| formula | space group | method | result |
|---|---|---|---|
| monoclinic YbPuSi2O7 | No. 5 | r2SCAN | magnitude of the Yb spin magnetic moment with spin-orbit coupling 0.54 μ_B; magnitude of the Pu spin magnetic moment with spin-orbit coupling 3.94 μ_B |
| orthorhombic CrRu2Ir | No. 62 | r2SCAN | magnitude of the Cr spin magnetic moment with spin-orbit coupling 2.11 μ_B |
| monoclinic Tl3MnPa2S6 | No. 12 | r2SCAN+rVV10 | magnitude of the Mn spin magnetic moment with spin-orbit coupling 4.32 μ_B; magnitude of the Pa spin magnetic moment with spin-orbit coupling 0.83 μ_B |
| monoclinic CdGaWO5 | No. 15 | r2SCAN+U | magnitude of the W spin magnetic moment with spin-orbit coupling 0.43 μ_B; total spin moment (SOC included) 0.97 μB per formula unit |
| tetragonal K2RaPtO4 | No. 119 | r2SCAN | magnitude of the Pt spin magnetic moment with spin-orbit coupling 0.58 μ_B |
| orthorhombic MnAu5Zn6 | No. 71 | r2SCAN | magnitude of the Mn spin magnetic moment with spin-orbit coupling 4.06 μ_B; total spin moment (SOC included) 4.11 μB per formula unit |
| cubic NaTl2CrF6 | No. 225 | r2SCAN+U | magnitude of the Cr spin magnetic moment with spin-orbit coupling 2.41 μ_B; total spin moment (SOC included) 3.00 μB per formula unit |
| rhombohedral RaCo2(AsO4)2 | No. 148 | r2SCAN+U | magnitude of the Co spin magnetic moment with spin-orbit coupling 2.62 μ_B; total spin moment (SOC included) 5.99 μB per formula unit |
| tetragonal Ir2MnAl | No. 123 | r2SCAN | magnitude of the Mn spin magnetic moment with spin-orbit coupling 3.82 μ_B |
| rhombohedral Ag6NpCl12 | No. 148 | r2SCAN+U | magnitude of the Np spin magnetic moment with spin-orbit coupling 2.74 μ_B; total spin moment (SOC included) 2.76 μB per formula unit |
| monoclinic Fr5PuO6 | No. 12 | r2SCAN+rVV10 | magnitude of the Pu spin magnetic moment with spin-orbit coupling 1.10 μ_B; total spin moment (SOC included) 0.96 μB per formula unit |
| orthorhombic CsHgPuS3 | No. 63 | r2SCAN+rVV10 | magnitude of the Pu spin magnetic moment with spin-orbit coupling 4.60 μ_B; total spin moment (SOC included) 4.86 μB per formula unit |